Within r2SCAN, tin substituting for gallium together with added fluorine near the amorphous Al$_{2}$O$_{3}$/amorphous InGaZnO$_{4}$ interface (0.6 angstroms inside the InGaZnO$_{4}$ (amorphous) from interface 1) (remark: one site in one model; not checked against measurements) is found to have a binding energy (positive if bound) relative to interstitial F 6.3 Å into the amorphous InGaZnO$_{4}$, Fermi level at the VBM of amorphous InGaZnO$_{4}$ of -1.72 eV and an E$_{b}$(F) referenced to F interstitial 6.3 Å inside a-InGaZnO$_{4}$, bound > 0, E$_{F}$ = midgap of a-InGaZnO$_{4}$ of -0.94 eV.